| Formula | Symmetry | System | Theory | MLIP ordering energy (MLIP-relaxed cells, no DFT relaxation) [meV/atom] |
|---|---|---|---|---|
| monoclinic Tc4RuB2 | C2/c | pair: Ru Tc | a learned potential, in random cells that it relaxed and DFT didn't | -2 |
| Mo2Al3B10 | P6/mmm | pair: Al Mo | a learned potential, in random cells that it relaxed and DFT didn't | -16 |